Calculated properties

* (-111)-oriented monoclinic HfO2 after surface hydroxylation (2.3 × 10¹⁴ terminal and 2.3 × 10¹⁴ bridging OH groups/cm²), Hf atom (bonded to 4 I, and to O of the surface) of intact adsorbed HfI4, adsorbed at a surface density of 0.76 × 10¹⁴ per cm²: HSE06 ΔSCF on r2SCAN+rVV10 geometries (remark: its lab check passed, but had no case like this; its calibration, in a metal, may not carry over; at best metastable, as a reacted form is lower; a bond of the surface opens; less sure for a transition metal in a compound) core-level Hf 4f7/2 binding energy (from the vacuum level of the adsorbate-free surface, calibrated to one measured line) 22.17 eV